Computed values

monoclinic ZrO2 (space group No. 14), Sn-for-Zr substitution (Sn_Zr), charge -1, spin 1/2, about C1 symmetry, nucleus: Sn with 6 O at 2.07 to 2.37 Å, part of the defect and with the most spin by DD-PBE0 on HSE06 geometries (remark: this charge is never the stable one) → net spin on the atom (in its Voronoi cell) 0.390 electrons
sapphire (Al2O3), Ir-for-Al substitution (Ir_Al), charge -3, spin 1/2, about C1 symmetry, nucleus: Ir with 3 O at 1.98 to 2.25 Å, part of the defect and with the most spin by r2SCAN on HSE06 geometries (remark: this charge is never the stable one) → net spin on the atom (in its Voronoi cell) 0.680 electrons
orthorhombic HfO2 (space group No. 29), Al–Ta complex (Al_Hf–Ta_Hf), charge -1, spin 1/2, about C1 symmetry, nucleus: Al with 6 O at 1.89 to 2.10 Å, part of the defect, 3.73 Å from the atom with the most spin by DD-PBE0 on HSE06 geometries (remark: the electron may be partly the host's own) → net spin on the atom (in its Voronoi cell) 0.000 electrons
4H-SiC, P–P complex (P_C–P_Si), 4H polytype, charge +1, spin 1/2, on the hexagonal site of C and the quasi-cubic site of Si, about Cs symmetry, nucleus: P with 3 C at 1.79 to 1.80 Å and 1 P at 2.20 Å, part of the defect and with the most spin by DD-PBE0 on HSE06 geometries (remark: this charge is never the stable one) → net spin on the atom (in its Voronoi cell) 0.254 electrons